With PBEsol on HSE06 geometries, we obtain for Sc on Hf's site next to Ta on Hf's site in monoclinic HfO2 (space group P21/c) (charge +1, spin 1/2, about C1 symmetry, nucleus: Hf with 7 O at 2.04 to 2.24 Å, 2.24 Å from the atom with the most spin) (remark: the isotropic part lacks core polarization) an isotropic component of the ¹⁷⁷Hf hyperfine tensor of -10.7 MHz and a ¹⁷⁷Hf anisotropic hyperfine parameter b (A∥ = a + 2b) of -0.35 MHz.

With PBEsol on HSE06 geometries, we obtain for the Hf_Al-N_i complex in wurtzite AlN (charge +1, spin 1/2, about C1 symmetry, nucleus: Hf with 6 N at 2.02 to 2.68 Å, part of the defect, 2.05 Å from the atom with the most spin) (remark: the isotropic part lacks core polarization) an isotropic component of the ¹⁷⁷Hf hyperfine tensor of -13.4 MHz and a ¹⁷⁷Hf anisotropic hyperfine parameter b (A∥ = a + 2b) of 2.14 MHz.

Calculations on B on Si's site next to interstitial H in HfSiO4 (space group I41/amd) (charge +1, spin 1/2, about C1 symmetry, nucleus: Hf with 8 O at 2.05 to 2.33 Å, 2.33 Å from the atom with the most spin) with HSE06 hybrid DFT (remark: the isotropic part lacks core polarization) yield an isotropic component of the ¹⁷⁷Hf hyperfine tensor of -9.89 MHz and a ¹⁷⁷Hf anisotropic hyperfine parameter b (A∥ = a + 2b) of -0.66 MHz.

With PBEsol on HSE06 geometries, we obtain for Mg on Hf's site next to a vacancy of O in HfZrO4 (space group Pc) (polar orthorhombic phase, Hf and Zr in alternate (001) planes, charge +1, spin 1/2, on the O site with 2 Hf and 1 Zr at a mean 2.11 Å, about C1 symmetry, nucleus: Hf with 7 O at 2.03 to 2.28 Å, 3.16 Å from the atom with the most spin) (remark: this charge is never the stable one; the isotropic part lacks core polarization) an isotropic component of the ¹⁷⁷Hf hyperfine tensor of -1.26 MHz and a ¹⁷⁷Hf anisotropic hyperfine parameter b (A∥ = a + 2b) of 0.44 MHz.

Calculations on the Hf_Al-O_i complex in α-Al2O3 (charge 0, spin 1/2, about C1 symmetry, nucleus: Hf with 7 O at 2.00 to 2.21 Å, part of the defect, 3.8 Å from the atom with the most spin) with r2SCAN on HSE06 geometries (remark: this charge is never the stable one; the isotropic part lacks core polarization) yield an isotropic component of the ¹⁷⁷Hf hyperfine tensor of 20.9 MHz and a ¹⁷⁷Hf anisotropic hyperfine parameter b (A∥ = a + 2b) of 3.82 MHz.

Calculations on Hf on Y's site next to Hf on Y's site in cubic Y2O3 (space group Ia-3) (charge -1, spin 1/2, on the Y site with 6 O at a mean 2.28 Å and the Y site with 6 O at a mean 2.28 Å, about C1 symmetry, nucleus: Hf with 6 O at 2.01 to 2.20 Å, part of the defect, 3.45 Å from the atom with the most spin) with DD-PBE0 on HSE06 geometries (remark: hardly checked against measurements for such a metal; the isotropic part lacks core polarization) yield an isotropic component of the ¹⁷⁷Hf hyperfine tensor of 2.94 MHz and a ¹⁷⁷Hf anisotropic hyperfine parameter b (A∥ = a + 2b) of 0.14 MHz.